monoclinic copper dichromate (CuCr₂O₇) (space group C2/c) was studied in PBE, where its ΔHf equals -1.47 eV/atom.

Within r2SCAN, monoclinic LiMg₂F₅ (space group Cc) is found to have a ΔHf of -3.64 eV/atom.